[HSEsol] InGa4As5(100) surface (No. 44), d_slab = 4.1 Å: conduction band minimum below the vacuum level = 3.5 eV
[PBEsol+D3] In2AlP3(11-20) surface (No. 156), d_slab = 6.2 Å: conduction band minimum below the vacuum level = 4.7 eV
[MS2] CdI2-type HfS2, 2D form, 2L: conduction band minimum below the vacuum level = 5.2 eV
[GGA-PBEsol] tetragonal SrHfO3(100) surface, d_slab = 5.7 Å: conduction band minimum below the vacuum level = 1.6 eV